According to DFT-r2SCAN, monoclinic metaboric acid (HBO₂) has a bulk elastic modulus of 27 GPa.
According to r2SCAN+rVV10, tolbachite (CuCl2) (C2/m) has a bulk elastic modulus of 23 GPa.
At the DFT-r2SCAN level, SiO2 (C2) shows a bulk elastic modulus of 17 GPa. Experimentally, SiO2 (amorphous, fused silica) has a bulk modulus of 36.6 GPa.
According to DFT-r2SCAN, Sc₅TiB₈O₂ (P2/m) has a bulk elastic modulus of 204 GPa.
At the DFT-r2SCAN level, ScZr2B4N (R3m) shows a bulk elastic modulus of 230 GPa.
At the DFT-r2SCAN level, FeTi6SbO16 (C2/m) shows a bulk elastic modulus of 226 GPa.
At the DFT-r2SCAN level, LiBe₂BO₄ (I4̄) shows a bulk elastic modulus of 209 GPa.
According to r2SCAN+U, Ce₃Be₃Cr₂O₁₂ (Ia3̄d) has a bulk elastic modulus of 193 GPa.
According to DFT-r2SCAN, V4CrRu (Cmmm) has a bulk elastic modulus of 239 GPa.
According to DFT-r2SCAN, Ag3IO6 (C2/m) has a bulk elastic modulus of 80 GPa.
At the DFT-r2SCAN level, Ga₃AsP₂ (P6₃mc) shows a bulk elastic modulus of 82 GPa.
At the DFT-r2SCAN level, Ag₂BeSiO₄ (C222₁) shows a bulk elastic modulus of 139 GPa.